Computed values

Crystal & Symmetry & Method & Mean distance from the K site to its 5 nearest neighbours [Å] \\
\hline
monoclinic K2Li2MoO4 & C2/m & PBEsol & 2.637 \\